DFT results

HSEsol gives β-NiMn (+0.8% uniaxial strain along [110]) (remark: without LO-TO splitting) a maximum zone-center phonon frequency (no LO-TO splitting) of 268 1/cm.